Computed values

* InAlBN3 [No. 156]: DFT-r2SCAN (remark: doubtful) E_f -0.48 eV atom⁻¹
* FeNi2Pt [Pmmm]: PET-OMat-S (machine-learned potential) E_f -0.11 eV atom⁻¹
* YScInN3 [No. 47]: PET-MAD-S 1.6+D3(BJ) (machine-learned potential) E_f -1.43 eV atom⁻¹
* SbB7P8 [No. 25]: DFT (LDA) (remark: doubtful: it includes the strain energy of another functional's geometry) E_f 0.32 eV atom⁻¹